{"formula": "BeAlVSiO4(PO4)", "sg": "P3", "xc": "r²SCAN+U", "net magnetic moment μ [μB/atom]": 0.00}
{"formula": "Bi₅Sn₃Tb", "sg": "No. 6", "xc": "r²SCAN+rVV10", "cell volume per atom [Å³/atom]": 33.3}